Neutral hydrogen at an interstitial site in C15 Ir2Y in Fd-3m, No. 227 (24-atom cell, Y-rich) was studied in PET-OMAD-S (machine-learned potential), where its defect formation enthalpy ΔHf equals 0.11 eV.